| Compound | Symmetry | System | Functional | Remark | Result |
|---|---|---|---|---|---|
| HfLuB$_4$ | No. 47 | - | AM05 | - | electronic density of states near the Fermi level (within about 0.2 eV) 0.192 states/eV per atom |
| SrCu$_4$Ag | No. 216 | - | PBEsol | - | volume per atom 16 Å³/atom |
| ordered In$_{0.5}$Ga$_{0.5}$P$_{0.5}$Sb$_{0.5}$ | No. 156 | (0001) plane strained biaxially by -3%, remaining dimensions unchanged | PET-OMat-S (machine-learned potential) | - | energy relative to the unstrained structure 15.53 meV atom⁻¹; mean biaxial stress (tension positive) -3.071 GPa |
| ordered AgIn$_{0.5}$Al$_{0.5}$SSe | No. 1 | - | r2SCAN | - | volume per atom 24 Å³/atom |
| NbVO$_5$ | No. 40 | +2.4% (001) biaxial strain | r2SCAN | - | static relative permittivity 12 |
| ZrMoSe3Te | P3m1 | -1% biaxial strain in the (0001) plane | rVV10 | - | electronic density of states near the Fermi level (within about 0.2 eV) 0.500 states/eV per atom; energy relative to the unstrained structure 2.035 meV atom⁻¹; mean biaxial stress (tension positive) -1.092 GPa |
| Cs$_2$AuAs | No. 63 | -1.5% (001) biaxial strain | r2SCAN | - | softest optical mode frequency at q = 0 (negative if unstable) 26.61 1/cm |
| Rb$_2$ZnO$_2$ | No. 139 | - | LDA | - | elastic modulus C$_{13}$ 33.08 GPa; elastic modulus C$_{33}$ 95.47 GPa; elastic modulus C$_{44}$ 1.34 GPa; ν$_{VRH}$ 0.408; longitudinal sound velocity v$_l$ (polycrystalline) 3.423 km s⁻¹; transverse elastic wave velocity in the polycrystal 1.347 km s⁻¹ |
| SrTeSO6 | R3 | - | rVV10 | - | formation energy -1.4 eV per atom |
| BaBe$_2$Sb$_2$ | No. 139 | - | MACE-MPA-0 (machine-learned potential) | without LO-TO splitting | highest phonon wavenumber at q = 0 (without LO–TO splitting) 439 1/cm |
| RbAg$_2$F$_3$ | No. 71 | - | LDA | without LO-TO splitting | highest phonon wavenumber at q = 0 (without LO–TO splitting) 333 1/cm |
| MgCu$_2$GeTe$_3$Se | No. 8 | - | revTPSS | doubtful: it includes the strain energy of another functional's geometry | ΔE$_{mix}$ vs. I-42m MgCu$_2$GeSe$_4$ and I-42m MgCu$_2$GeTe$_4$ 6.895 meV atom⁻¹ |